crystal  theory  remark  E<sub>b</sub> of the adatom relative to the free atom (negative = bound) [eV]
In monomer on Mo(110)  RPBE  the same calculation in r2SCAN+rVV10 missed its lab check on metal adatoms  -2.558
single Mo adatom on 1 ML pseudomorphic Ir/Cu(111)  r2SCAN+rVV10  this method missed its lab check on metal adatoms; the added element's arrangement is assumed  -4.970
a single Ru adatom on two layers of pseudomorphic Ag on Ru(0001)  DFT-PBEsol  the same calculation in r2SCAN+rVV10 missed its lab check on metal adatoms; the adatom is metastable, as it's lower once it enters or rearranges the surface; the added element's arrangement is assumed  -3.136
single Ir adatom on Ir(111) with the in-plane lattice compressed by 3% in both directions  r2SCAN+rVV10  this method missed its lab check on metal adatoms  -5.181
F/TiN(100) (single adatom, bare surface)  rev-vdW-DF2  not checked against measurements  -5.517
single Sn atom adsorbed on graphene  rev-vdW-DF2  the same calculation in r2SCAN+rVV10 missed its lab check on metal adatoms  -0.491
Cu monomer on Ta(100)  DFT-PBEsol  the same calculation in r2SCAN+rVV10 missed its lab check on metal adatoms  -3.992
a single C adatom on W(110)  DFT-PBEsol  not checked against measurements  -8.637